HSE06 predicts that Sn on Ga's site next to a vacancy of As in zinc-blende GaAs (F-43m) (net spin 0 μB at charge 0 and 1 μB at charge -1) (remark: the same atoms are lower as another defect; such barriers missed their lab check, and real ones can be far lower) has a classical electron capture barrier at charge 0 from the configuration coordinate diagram of 0.02 eV and a non-radiative electron-capture barrier by Marcus theory, starting from charge state 0 of 0.01 eV. r2SCAN gives S on C's site next to interstitial N in 4H-SiC (P63mc) (on the hexagonal site of C, net spin 1 μB at charge 0 and 0 μB at charge -1, in a metastable form at charge 0) (remark: one charge is never the lowest (negative U); from an extrapolated curve; such barriers missed their lab check, and real ones can be far lower) a classical electron capture barrier at charge 0 from the configuration coordinate diagram of 0.26 eV. DD-r2SCAN gives a cadmium-for-zirconium substitution in monoclinic ZrO₂ (net spin 0 μB at charge 0 and 1 μB at charge -1) (remark: a lower electronic state was found; one charge is never the lowest (negative U); one vibration describes it poorly; the host also self-traps holes; such barriers missed their lab check, and real ones can be far lower) a classical barrier for hole capture at charge state -1 (configuration-coordinate diagram) of 0.24 eV. HISS predicts that a pair made of a zinc-for-gallium substitution and the gallium vacancy in GaN (net spin 2 μB at charge -2 and 1 μB at charge -3, in a metastable form at charge -3) (remark: the pair isn't bound at some charges; such barriers missed their lab check, and real ones can be far lower) has a classical electron capture barrier at charge -2 from the configuration coordinate diagram of 0.14 eV, a non-radiative electron-capture barrier by Marcus theory, starting from charge state -2 of 0.16 eV and an Eb (Marcus), hole capture, q = -3 of 1.32 eV. r2SCAN predicts that Lu on Hf's site next to Lu on Hf's site in monoclinic HfO2 (P21/c) (net spin 0 μB at charge 0 and 1 μB at charge -1, in a metastable form at charge -1) (remark: one charge is never the lowest (negative U); the carrier changes its orbital on the way; one vibration describes it poorly; the host also self-traps holes; from an extrapolated curve; such barriers missed their lab check, and real ones can be far lower) has a classical barrier for hole capture at charge state -1 (configuration-coordinate diagram) of 1.03 eV and an Eb (Marcus), hole capture, q = -1 of 0.77 eV. DD-r2SCAN gives the titanium vacancy in anatase TiO₂ (net spin 1 μB at charge -1 and 0 μB at charge -2, in a metastable form at charge -1) (remark: one charge is never the lowest (negative U); the carrier changes its orbital on the way; the host also self-traps holes; from an extrapolated curve; such barriers missed their lab check, and real ones can be far lower) a classical barrier for hole capture at charge state -2 (configuration-coordinate diagram) of 0.02 eV. HSE06 predicts that Tc on Zn's site in wurtzite ZnO (P63mc) (net spin 2 μB at charge +3 and 1 μB at charge +2) (remark: the spin is unsure; from an extrapolated curve; such barriers missed their lab check, and real ones can be far lower) has a classical electron capture barrier at charge +3 from the configuration coordinate diagram of 0.04 eV.